DFT results

Ba3SiS5 (space group Pnma, No. 62) | diffusion Monte Carlo on cohesion (with LDA's fixed nodes) | E_coh (DMC): 4.85 eV per atom
gamma-AlTi | r²SCAN (remark: the magnetic order is undecided) | net magnetic moment μ: 0.0 Bohr magnetons per atom
AgTe2 (space group Pa-3) | r²SCAN+rVV10 | shear modulus: 17 GPa | elastic modulus (E): 46 GPa
SrSi2B2O8 (space group Pnma) | r²SCAN | B0: 98 GPa
Ti5Na4O12 (space group P-3, No. 147) | r²SCAN | calculated density: 3.73 g/cm3 | decomposition energy ΔEd (compound minus competing phases): -14 meV per atom | crystal binding energy relative to isolated atoms: 5.93 eV per atom
GaHfPd2 (space group P6_3/mmc, No. 194) | r²SCAN | average volume per atom: 17 Å³ per atom
Al2Cs2Sb2O7 (space group P-3m1, No. 164) | diffusion Monte Carlo on cohesion (with LDA's fixed nodes) | E_coh (DMC): 4.90 eV per atom
Nb5V (space group C2/m) | r²SCAN | shear modulus: 36 GPa | elastic modulus (E): 100 GPa
ZnBeGe2N4 (space group Pc) | DD-r²SCANH with spin-orbit coupling | theoretical band gap Eg: 4.5 eV
Ga4Mn (space group Pnnm, No. 58) | r²SCAN | net magnetic moment μ: 0.0 Bohr magnetons per atom
BiZr8 (space group Cmcm, No. 63) | r²SCAN (remark: the crystal is unstable) | energy release (−ΔE) on reactive uptake of H2: 2.27 eV per molecule
P4S10 (space group P-1, No. 2) | GW (G0W0@r²SCAN) | theoretical band gap Eg: 4.2 eV
IrZrSi (space group Pnma, No. 62) | PBEsol with the coupling to phonons | Sommerfeld coefficient: 6.74 mJ/(mol K²)
Ca2Co2Cl (space group P63/mmc) | r²SCAN | B0: 54 GPa
In3Au5Rb2 (100) surface (space group Ibam, No. 72) | r²SCAN | surface energy σ: 0.4 J/m^2
Cs2GeSe3 (space group C2/m, No. 12) | HSE06 | theoretical band gap Eg: 2.7 eV